Calculated properties

GGA-PBEsol predicts that Nb₇W [#139] has an electronic DOS in a window of about ±0.2 eV centered on the Fermi energy of 1.257 states/eV per atom.
SevenNet-l3i5+D3(BJ) (machine-learned potential) predicts that AsOF [#2] (at 4 GPa) has a lowest optical phonon frequency at Γ (imaginary shown as negative) of 101.7 1/cm.
revPBE0 predicts that Cu₂SnCl₆ [#148] has a theoretical E_g of 3.06 eV.
GGA-PBEsol predicts that ordered Ba₀.₈Ca₀.₂Te [#139] (remark: without LO-TO splitting) has a highest Γ-point phonon frequency of 165 1/cm.